Formula; Symmetry; Method; Average volume per atom [A^3/atom]
Cs2PbSnBi2; P212121; r2SCAN; 48.4
PbPd3O8; Pm; r2SCAN; 12.8